Q: What does r2SCAN with half a core hole give for an O atom (neighbours Ga at 1.85 Å (which has 4 O), Ga at 1.85 Å (4 O), Ga at 1.93 Å (5 O)) in amorphous Ga2O3 (defect-free, quenched sample 3, 1 eV broadening, energy scale calibrated to ZnO's measured peak) (remark: such values missed their lab check; a learned potential made the glass)?
A: The oxygen K-edge XAS onset (0.25 Mb cross-section threshold) is 533.44 eV, the center of gravity of the O K-edge absorption from 528 to 548 eV is 539.57 eV, the E_peak (O K-edge XAS, peak 1 of 4) is 535.0 eV, the energy position of oxygen K-edge XANES peak 2 of 4 is 538.7 eV, the O K-edge absorption peak energy (3rd of 4 peaks) is 539.9 eV and the X-ray absorption peak energy Ep (O K edge, 4th of 4 peaks) is 543.2 eV.

Task: estimate the r2SCAN with half a core hole result for an O atom (neighbours Ga at 1.83 Å (which has 4 O), Zn at 1.86 Å (3 O), Ga at 1.92 Å (3 O); 2.27 Å from the defect) at an O vacancy (charge 0; the missing O was bonded to 1 In, 1 Ga and 1 Zn; nearest metals Ga at 1.5 Å, In at 1.9 Å, Zn at 2.2 Å, Ga at 3.3 Å and Ga at 3.4 Å) in amorphous InGaZnO4 of low density (4.75 g/cm³) (1 eV broadening, energy scale calibrated to ZnO's measured peak) (remark: such values missed their lab check; a learned potential made the glass).
Answer: oxygen K-edge XAS onset (0.25 Mb cross-section threshold) 532.12 eV, center of gravity of the O K-edge absorption from 528 to 548 eV 538.96 eV, E_peak (O K-edge XAS, peak 1 of 2) 534.8 eV and energy position of oxygen K-edge XANES peak 2 of 2 538.4 eV

Task: estimate the LAK with a full core hole on r2SCAN geometries result for an O atom (neighbours Zn at 1.89 Å (which has 4 O), In at 2.04 Å (5 O), In at 2.05 Å (5 O)) in amorphous oxide with a metal composition of In:Ga:Zn = 4:2:3 (defect-free, quenched sample 3, 1 eV broadening, energy scale calibrated to ZnO's measured peak) (remark: such values missed their lab check; a learned potential made the glass).
Answer: oxygen K-edge XAS onset (0.25 Mb cross-section threshold) 531.23 eV, center of gravity of the O K-edge absorption from 528 to 548 eV 538.31 eV, E_peak (O K-edge XAS, peak 1 of 4) 533.4 eV, energy position of oxygen K-edge XANES peak 2 of 4 535.2 eV, O K-edge absorption peak energy (3rd of 4 peaks) 537.6 eV and X-ray absorption peak energy Ep (O K edge, 4th of 4 peaks) 544.3 eV

Task: estimate the LAK with a full core hole on r2SCAN geometries result for an O atom (neighbours Ga at 1.87 Å (which has 4 O), Zn at 1.92 Å (4 O), In at 2.10 Å (5 O), Zn at 2.31 Å (4 O)) in amorphous oxide with a metal composition of In:Ga:Zn = 3:1:1 (defect-free, quenched sample 3, 1 eV broadening, energy scale calibrated to ZnO's measured peak) (remark: such values missed their lab check; a learned potential made the glass).
Answer: oxygen K-edge XAS onset (0.25 Mb cross-section threshold) 532.23 eV, center of gravity of the O K-edge absorption from 528 to 548 eV 538.70 eV, E_peak (O K-edge XAS, peak 1 of 3) 534.8 eV, energy position of oxygen K-edge XANES peak 2 of 3 537.4 eV and O K-edge absorption peak energy (3rd of 3 peaks) 547.1 eV

Task: estimate the r2SCAN with half a core hole result for an O atom (neighbours Zn at 1.93 Å (which has 4 O), In at 2.08 Å (5 O), Zn at 2.12 Å (4 O), In at 2.24 Å (6 O); 2.93 Å from the defect) at an O vacancy (charge +2; the missing O was bonded to 1 In and 3 Zn; nearest metals Zn at 2.3 Å, Zn at 2.3 Å, Zn at 2.5 Å, In at 2.5 Å and Zn at 3.0 Å) in amorphous In-Zn oxide (In:Zn = 1:1) (1 eV broadening, energy scale calibrated to ZnO's measured peak) (remark: such values missed their lab check; a learned potential made the glass).
Answer: oxygen K-edge XAS onset (0.25 Mb cross-section threshold) 531.23 eV, center of gravity of the O K-edge absorption from 528 to 548 eV 538.69 eV, E_peak (O K-edge XAS, peak 1 of 3) 534.2 eV, energy position of oxygen K-edge XANES peak 2 of 3 537.3 eV and O K-edge absorption peak energy (3rd of 3 peaks) 540.9 eV

Task: estimate the LAK with a full core hole on r2SCAN geometries result for an O atom (neighbours In at 2.15 Å (which has 6 O), In at 2.17 Å (5 O), In at 2.26 Å (6 O), In at 2.42 Å (6 O)) in amorphous oxide with a metal composition of In:Ga:Zn = 10:1:1 (defect-free, quenched sample 3, 1 eV broadening, energy scale calibrated to ZnO's measured peak) (remark: such values missed their lab check; a learned potential made the glass).
Answer: oxygen K-edge XAS onset (0.25 Mb cross-section threshold) 531.33 eV, center of gravity of the O K-edge absorption from 528 to 548 eV 537.89 eV, E_peak (O K-edge XAS, peak 1 of 4) 533.3 eV, energy position of oxygen K-edge XANES peak 2 of 4 537.8 eV, O K-edge absorption peak energy (3rd of 4 peaks) 541.4 eV and X-ray absorption peak energy Ep (O K edge, 4th of 4 peaks) 544.8 eV

Q: What does r2SCAN with half a core hole give for an O atom (neighbours Ga at 1.82 Å (which has 4 O), Ga at 1.84 Å (4 O), Zn at 2.25 Å (5 O), Zn at 2.41 Å (5 O)) in amorphous oxide with a metal composition of In:Ga:Zn = 1:3:2 (defect-free, quenched sample 2, 1 eV broadening, energy scale calibrated to ZnO's measured peak) (remark: such values missed their lab check; a learned potential made the glass)?
A: The oxygen K-edge XAS onset (0.25 Mb cross-section threshold) is 532.66 eV, the center of gravity of the O K-edge absorption from 528 to 548 eV is 538.97 eV, the E_peak (O K-edge XAS, peak 1 of 3) is 535.9 eV, the energy position of oxygen K-edge XANES peak 2 of 3 is 538.0 eV and the O K-edge absorption peak energy (3rd of 3 peaks) is 546.5 eV.

Q: What does r2SCAN with a full core hole give for an O atom (neighbours Ga at 1.90 Å (which has 5 O), Zn at 1.91 Å (4 O), Zn at 2.01 Å (5 O), Zn at 2.22 Å (4 O)) in amorphous In-Ga-Zn oxide (In:Ga:Zn = 1:3:6) (defect-free, quenched sample 4, 1 eV broadening, energy scale calibrated to ZnO's measured peak) (remark: such values missed their lab check; a learned potential made the glass)?
A: The oxygen K-edge XAS onset (0.25 Mb cross-section threshold) is 532.19 eV, the center of gravity of the O K-edge absorption from 528 to 548 eV is 538.77 eV, the E_peak (O K-edge XAS, peak 1 of 3) is 534.3 eV, the energy position of oxygen K-edge XANES peak 2 of 3 is 538.6 eV and the O K-edge absorption peak energy (3rd of 3 peaks) is 541.3 eV.

Q: What does r2SCAN with half a core hole give for an O atom (neighbours Ga at 1.87 Å (which has 5 O), Ga at 1.89 Å (5 O), In at 2.07 Å (5 O); 3.64 Å from the defect) at an O vacancy (charge +2; the missing O was bonded to 3 In; nearest metals In at 1.9 Å, In at 2.3 Å, In at 2.4 Å, In at 3.1 Å and Ga at 3.2 Å) in amorphous In-Ga oxide (In:Ga = 1:1) (1 eV broadening, energy scale calibrated to ZnO's measured peak) (remark: such values missed their lab check; a learned potential made the glass)?
A: The oxygen K-edge XAS onset (0.25 Mb cross-section threshold) is 532.06 eV, the center of gravity of the O K-edge absorption from 528 to 548 eV is 539.36 eV, the E_peak (O K-edge XAS, peak 1 of 3) is 534.3 eV, the energy position of oxygen K-edge XANES peak 2 of 3 is 536.9 eV and the O K-edge absorption peak energy (3rd of 3 peaks) is 541.1 eV.

Q: What does r2SCAN with a full core hole give for the O atom (of those within 4 Å) whose 1s level changes most at an O vacancy (charge +2) in amorphous oxide with a metal composition of In:Ga:Zn = 1:2:1 (remark: such values missed their lab check; a learned potential made the glass; some sites include a lasting rearrangement of the glass)?
A: The mean of 16 site-resolved O K-edge NEXAFS onsets (threshold of 0.25 Mb, spectra broadened by 1 eV and calibrated to the experimental peak of ZnO) is 532.18 eV, the lowest O K-edge XAS onset energy among 16 sites (at a cross section of 0.25 Mb, broadened by 1 eV, aligned to the experimental ZnO peak) is 531.54 eV, the O K-edge XANES onset energy (maximum across 16 sites, 0.25 Mb cross-section criterion, 1 eV broadening, energy scale aligned with the measured ZnO peak) is 532.93 eV, the O K-edge NEXAFS onset scatter (1σ, N = 16 sites) is 0.43 eV, the 16-site mean of the normalised first moment M1/M0 of the O K-edge XAS (528–548 eV integration window, 1 eV broadening, calibrated against the measured ZnO peak) is 538.57 eV and the lowest O K-edge XAS centroid among 16 sites (528–548 eV window, 1 eV broadening, aligned to the experimental peak of ZnO) is 538.17 eV.

Q: What does r2SCAN with a full core hole give for an O atom (neighbours Zn at 1.96 Å (which has 4 O), In at 2.08 Å (5 O), In at 2.09 Å (6 O); 3.01 Å from the defect) at an O vacancy (charge 0; the missing O was bonded to 1 In and 2 Ga; nearest metals Ga at 1.6 Å, Ga at 1.6 Å, In at 2.7 Å, Ga at 3.2 Å and Zn at 3.3 Å) in amorphous oxide with a metal composition of In:Ga:Zn = 2:1:2 (1 eV broadening, energy scale calibrated to ZnO's measured peak) (remark: such values missed their lab check; a learned potential made the glass)?
A: The oxygen K-edge XAS onset (0.25 Mb cross-section threshold) is 531.20 eV, the center of gravity of the O K-edge absorption from 528 to 548 eV is 538.32 eV, the E_peak (O K-edge XAS, peak 1 of 2) is 532.4 eV and the energy position of oxygen K-edge XANES peak 2 of 2 is 537.9 eV.

Task: estimate the r2SCAN with a full core hole result for an O atom (of a hydroxyl; neighbours Zn at 2.06 Å (which has 4 O), Zn at 2.11 Å (4 O), In at 2.25 Å (6 O); H at 1.001 Å; 1.0 Å from the defect) at interstitial H (charge +1; as a hydroxyl; nearest metals Zn at 2.4 Å, Zn at 2.5 Å, In at 2.5 Å, Zn at 2.5 Å and Ga at 2.6 Å) in amorphous In-Ga-Zn oxide (In:Ga:Zn = 5:1:6) (1 eV broadening, energy scale calibrated to ZnO's measured peak) (remark: such values missed their lab check; a learned potential made the glass).
Answer: oxygen K-edge XAS onset (0.25 Mb cross-section threshold) 533.41 eV, center of gravity of the O K-edge absorption from 528 to 548 eV 539.37 eV, E_peak (O K-edge XAS, peak 1 of 2) 535.3 eV and energy position of oxygen K-edge XANES peak 2 of 2 539.1 eV

Task: estimate the r2SCAN with half a core hole result for an O atom (neighbours Ga at 1.82 Å (which has 4 O), In at 2.13 Å (6 O), In at 2.28 Å (6 O)) in amorphous In-Ga oxide (In:Ga = 3:1) (defect-free, quenched sample 3, 1 eV broadening, energy scale calibrated to ZnO's measured peak) (remark: such values missed their lab check; a learned potential made the glass).
Answer: oxygen K-edge XAS onset (0.25 Mb cross-section threshold) 531.85 eV, center of gravity of the O K-edge absorption from 528 to 548 eV 538.68 eV, E_peak (O K-edge XAS, peak 1 of 2) 533.9 eV and energy position of oxygen K-edge XANES peak 2 of 2 538.1 eV

Task: estimate the LAK with a full core hole on r2SCAN geometries result for an O atom (neighbours Zn at 1.92 Å (which has 4 O), Zn at 2.01 Å (4 O), Zn at 2.04 Å (4 O), In at 2.09 Å (6 O)) in amorphous indium-zinc oxide (1:3 In:Zn) (defect-free, quenched sample 3, 1 eV broadening, energy scale calibrated to ZnO's measured peak) (remark: such values missed their lab check; a learned potential made the glass).
Answer: oxygen K-edge XAS onset (0.25 Mb cross-section threshold) 531.81 eV, center of gravity of the O K-edge absorption from 528 to 548 eV 538.65 eV, E_peak (O K-edge XAS, peak 1 of 3) 534.2 eV, energy position of oxygen K-edge XANES peak 2 of 3 536.0 eV and O K-edge absorption peak energy (3rd of 3 peaks) 538.6 eV

Task: estimate the r2SCAN with half a core hole result for an O atom (neighbours Zn at 2.07 Å (which has 4 O), In at 2.15 Å (5 O), In at 2.20 Å (5 O), In at 2.25 Å (5 O); 3.34 Å from the defect) at an O vacancy (charge +2; the missing O was bonded to 3 In and 1 Zn; nearest metals Zn at 1.9 Å, In at 1.9 Å, In at 2.6 Å, In at 2.9 Å and In at 3.0 Å) in amorphous oxide with a metal composition of In:Ga:Zn = 3:1:2 (1 eV broadening, energy scale calibrated to ZnO's measured peak) (remark: such values missed their lab check; a learned potential made the glass).
Answer: oxygen K-edge XAS onset (0.25 Mb cross-section threshold) 531.64 eV, center of gravity of the O K-edge absorption from 528 to 548 eV 538.22 eV, E_peak (O K-edge XAS, peak 1 of 2) 533.4 eV and energy position of oxygen K-edge XANES peak 2 of 2 536.7 eV

Task: estimate the LAK with a full core hole on r2SCAN geometries result for an O atom (neighbours Ga at 1.88 Å (which has 5 O), Zn at 1.92 Å (4 O), In at 2.10 Å (5 O)) in amorphous In-Ga-Zn oxide (In:Ga:Zn = 1:1:2) (defect-free, quenched sample 1, 1 eV broadening, energy scale calibrated to ZnO's measured peak) (remark: such values missed their lab check; a learned potential made the glass).
Answer: oxygen K-edge XAS onset (0.25 Mb cross-section threshold) 531.61 eV, center of gravity of the O K-edge absorption from 528 to 548 eV 538.90 eV, E_peak (O K-edge XAS, peak 1 of 5) 533.2 eV, energy position of oxygen K-edge XANES peak 2 of 5 535.7 eV, O K-edge absorption peak energy (3rd of 5 peaks) 538.0 eV and X-ray absorption peak energy Ep (O K edge, 4th of 5 peaks) 539.9 eV

Task: estimate the r2SCAN with a full core hole result for an O atom (neighbours Ga at 1.82 Å (which has 4 O), Zn at 1.88 Å (4 O), In at 2.21 Å (6 O)) in amorphous oxide with a metal composition of In:Ga:Zn = 1:1:4 (defect-free, quenched sample 2, 1 eV broadening, energy scale calibrated to ZnO's measured peak) (remark: such values missed their lab check; a learned potential made the glass).
Answer: oxygen K-edge XAS onset (0.25 Mb cross-section threshold) 532.27 eV, center of gravity of the O K-edge absorption from 528 to 548 eV 538.32 eV, E_peak (O K-edge XAS, peak 1 of 2) 534.5 eV and energy position of oxygen K-edge XANES peak 2 of 2 544.1 eV